| compound | symmetry | functional | remark | energy of formation [eV/atom] |
|---|---|---|---|---|
| GaAl3As2PSb | Cm, No. 8 | optPBE-vdW | - | -0.43 |
| Sr2BiSb2 | Immm, No. 71 | MACE-MPA-0 (machine-learned potential) | - | -0.78 |
| TiRhAl6 | P4/mmm | rSCAN | doubtful: it includes the strain energy of another functional's geometry | -0.47 |
| MgCd3HgO5 | P1 | DFT-r2SCAN | - | -1.31 |